DFT results

Within r²SCAN, ZrTiPd [P4/mmm] is found to have a cell volume per atom of 18.0 Å³ per atom.
Within PBEsol+D3(BJ), Ga1 H6 K2 Na1 [Fm3̄m] is found to have a cell volume per atom of 12.3 Å³ per atom.
Within PBEsol, Fe1 Sb3 Se2 Te2 Y8 [C2/m] is found to have a cell volume per atom of 26.4 Å³ per atom.
Co1 Fe1 Ga1 Si1 [F4̄3m] was studied in PBEsol, where its cell volume per atom equals 10.8 Å³ per atom.
Within r²SCAN, As2 S1 Se3 Sr1 [P1] is found to have a cell volume per atom of 28.9 Å³ per atom.
Within PBEsol, Cu2 Ni1 Pd4 [C2/m] is found to have a cell volume per atom of 13.1 Å³ per atom.
Within PET-OMAD-S (machine-learned potential), Nb1 Pd6 Pt2 [C2/m] is found to have a cell volume per atom of 14.8 Å³ per atom.
Al2 Co5 Pt1 [Amm2] was studied in SevenNet-l3i5 (machine-learned potential), where its cell volume per atom equals 12.1 Å³ per atom.
ordered Zr₀.₂₅Ti₀.₇₅O₂ [Cm] was studied in PBEsol, where its cell volume per atom equals 12.5 Å³ per atom.
Ag3 Cu5 [Cmmm] was studied in PET-MAD-S 1.6 (machine-learned potential), where its cell volume per atom equals 13.7 Å³ per atom.
Within MACE-MPA-0 (machine-learned potential), Al1 N1 V3 [Cmcm] is found to have a cell volume per atom of 12.1 Å³ per atom.
Within r²SCAN, Ge3 Ni1 Y2 [P6/mmm] is found to have a cell volume per atom of 19.6 Å³ per atom.